Computed values

A Cu_Ir[0] center (next to 12 Ir) in tetragonal Ir-Cu compound Ir3Cu in P4/mmm, tetragonal (Cu-rich limit, 32-atom supercell) was studied in LDA (remark: doubtful: it includes the strain energy of another functional's geometry), where its formation energy E_f equals 1.1 eV.

A neutral vanadium antisite on the Ti site in cubic Ti-V-Fe-Co compound TiVFeCo in F-43m, cubic (32-atom supercell, referenced to the pure elements) was studied in PBEsol, where its formation energy E_f equals 0.6 eV.

A V_N[0] center (site 4 of 5) in monoclinic ordered In0.8Al0.2N in Cm, monoclinic (30-atom supercell, referenced to the pure elements) was studied in HSE06 (remark: doubtful: it includes the strain energy of another functional's geometry), where its formation energy E_f equals 1.7 eV.

A Ni_In[0] center in hexagonal Y-Ni-In compound YNi2In in P63/mmc, hexagonal (32-atom supercell, referenced to the pure elements) was studied in HSE06 (remark: doubtful: it includes the strain energy of another functional's geometry), where its formation energy E_f equals 1.3 eV.

Within HSE06, a neutral Mg vacancy in Mg3Y3IrAgCu in P3 (27-atom cell, from the pure elements) (remark: doubtful: it includes the strain energy of another functional's geometry) is found to have a formation energy E_f of 1.4 eV.

A V_Al[0] center in cubic Sc-Ir-Al compound Sc2IrAl in Fm-3m, cubic (32-atom supercell, referenced to the pure elements) was studied in PBEsol, where its formation energy E_f equals 0.7 eV.

Within SevenNet-l3i5+D3(BJ) (machine-learned potential), a V_Cl[0] center in trigonal CsZnInCl6 (cesium zinc indium chloride) in P312, trigonal (27-atom supercell, referenced to the pure elements) is found to have a formation energy E_f of 1.9 eV.

A V_Mn[0] center in cubic Cs2TlMnCl6 (cesium thallium manganese chloride) in Fm-3m, cubic (40-atom supercell, referenced to the pure elements) was studied in r2SCAN+rVV10, where its formation energy E_f equals 3.5 eV.

A Pb_Sn[0] center in tetragonal Pb3Sn2SSe4 in I4/mmm, tetragonal (30-atom supercell, referenced to the pure elements) was studied in r2SCAN (remark: doubtful: the cells may differ in a second way, such as a distortion that only some of them made, so their differences needn't come from the stated change), where its formation energy E_f equals -0.6 eV.

A V_Cu[0] center (next to 12 Cu) in cubic Cu7Si (copper silicide) in Fm-3m, cubic (Si-rich limit, 32-atom supercell) was studied in r2SCAN, where its formation energy E_f equals 0.6 eV.

Within PET-MAD-S 1.6 (machine-learned potential), a Ca_Sr[0] center in tetragonal ordered Sr0.5Ca0.5RuGe in P4mm, tetragonal (24-atom supercell, referenced to the pure elements) is found to have a formation energy E_f of -0.1 eV.

Within r2SCAN+SOC, a V_Mg[0] center in tetragonal Mg-Zr-Ga compound MgZrGa6 in P4/mmm, tetragonal (32-atom supercell, referenced to the pure elements) (remark: doubtful) is found to have a formation energy E_f of 0.1 eV.

A V_La[0] center in tetragonal La2Ir4CuAs3 (lanthanum iridium copper arsenide) in P-4m2, tetragonal (30-atom supercell, referenced to the pure elements) was studied in HSE06 (remark: doubtful: it includes the strain energy of another functional's geometry), where its formation energy E_f equals 5.3 eV.

A V_Si[0] center in monoclinic BaAg2SiSe2Te2 in C2, monoclinic (32-atom supercell, referenced to the pure elements) was studied in r2SCAN+SOC (remark: doubtful: it includes the strain energy of another functional's geometry), where its formation energy E_f equals 2.5 eV.

Within HSE06, a V_F[0] center (site 4 of 4) in orthorhombic GaF3 (gallium fluoride) in Cmcm, orthorhombic (Ga-rich limit, 24-atom supercell) is found to have a formation energy E_f of 2.0 eV.

Within r2SCAN+rVV10, a neutral Pd vacancy in CsCl-type CaPd in Pm-3m (32-atom cell, Ca-rich) is found to have a formation energy E_f of -0.2 eV.

A neutral Sn-on-Sb antisite in La4SnSb2 in I-42d (28-atom cell, from the pure elements) was studied in PET-OMAD-S (machine-learned potential), where its formation energy E_f equals 0.7 eV.

A neutral Pd vacancy (next to 8 Pd and 4 Zr) in ZrPd6Ga in P4/mmm (32-atom cell, from the pure elements) was studied in PBEsol, where its formation energy E_f equals 2.2 eV.

Within PBEsol, an O_i[0] center in cubic Ta-Co-Ag compound TaCo4Ag in F-43m, cubic (24-atom supercell, referenced to the pure elements) is found to have a formation energy E_f of -0.4 eV.

A Bi_Pt[0] center in cubic PtBiSb (platinum bismuth antimonide) in P213, cubic (24-atom supercell, referenced to the pure elements) was studied in PBEsol, where its formation energy E_f equals 2.8 eV.

Within PET-OMat-S (machine-learned potential), a neutral W vacancy (next to 1 Mo and 7 W) in W4Mo3 in R3m (28-atom cell, Mo-rich) is found to have a formation energy E_f of 3.3 eV.

A Ni_As[0] center in hexagonal Ca6NiAs2 (calcium nickel arsenide) in P-62m, hexagonal (27-atom supercell, referenced to the pure elements) was studied in optB88-vdW (remark: doubtful: it includes the strain energy of another functional's geometry), where its formation energy E_f equals 2.9 eV.

A neutral Sc-on-Y antisite in Y2Sc2BBr5 in C2/m (30-atom cell, from the pure elements) was studied in r2SCAN+rVV10, where its formation energy E_f equals 0.2 eV.

Within PBEsol, an Au_Pt[0] center (next to 4 Cu and 8 Pt) in tetragonal Pt-Au-Cu compound Pt4AuCu in P4/mmm, tetragonal (24-atom supercell, referenced to the pure elements) is found to have a formation energy E_f of 0.1 eV.

An Al_i[0] center in tetragonal Ag-Al compound AgAl7 in P4/mmm, tetragonal (Al-rich limit, 32-atom supercell) was studied in r2SCAN+D3(BJ)+SOC (remark: doubtful), where its formation energy E_f equals 2.7 eV.

A Nb_Pt[0] center (site 1 of 2) in tetragonal Nb-Pt-Cu compound Nb5Pt4Cu in P4/mmm, tetragonal (40-atom supercell, referenced to the pure elements) was studied in r2SCAN (remark: doubtful), where its formation energy E_f equals 2.4 eV.

Within r2SCAN, a S_Te[0] center in monoclinic ordered CdS0.75Te0.25 in Pm, monoclinic (32-atom supercell, referenced to the pure elements) is found to have a formation energy E_f of -0.7 eV.

A V_Sb[0] center (4-fold site) in trigonal Ba3Mg2Cu2Sb4 (barium magnesium copper antimonide) in P-3m1, trigonal (44-atom supercell, referenced to the pure elements) was studied in r2SCAN+D3(BJ), where its formation energy E_f equals 3.7 eV.

A Ca_Sr[0] center in cubic Sr-Ca-Pt compound SrCaPt in F-43m, cubic (48-atom supercell, referenced to the pure elements) was studied in PET-OMat-S (machine-learned potential), where its formation energy E_f equals -0.2 eV.

Within HSE06, a V_In[0] center (site 1 of 5) in monoclinic In5Al2P4Sb3 in Cm, monoclinic (42-atom supercell, referenced to the pure elements) (remark: doubtful: it includes the strain energy of another functional's geometry) is found to have a formation energy E_f of 2.2 eV.

Within HSE06+D3(BJ), a Te_Mo[0] center (next to 1 S, 3 Se and 2 Te) in monoclinic ordered MoS0.5Se1.25Te0.25 in Pm, monoclinic (24-atom supercell, referenced to the pure elements) (remark: doubtful: it includes the strain energy of another functional's geometry) is found to have a formation energy E_f of 4.9 eV.

Within PBEsol+D3, a H_i[0] center in rhombohedral CsClF6 in R-3, rhombohedral (24-atom supercell, referenced to the pure elements) (remark: doubtful: it includes the strain energy of another functional's geometry) is found to have a formation energy E_f of -1.8 eV.